Compound & Space group & Case & Method & Conduction band minimum below the vacuum level [eV] \\
\hline
AcBLi₂S₄ & I4̄2m, #121 & (100) surface, 9.5 Å thick film & DFT (PBEsol) & 4.05 \\
As₅GaIn₄ & I4̄, #82 & (100) surface, 14.2 Å thick film & HSEsol & 3.71 \\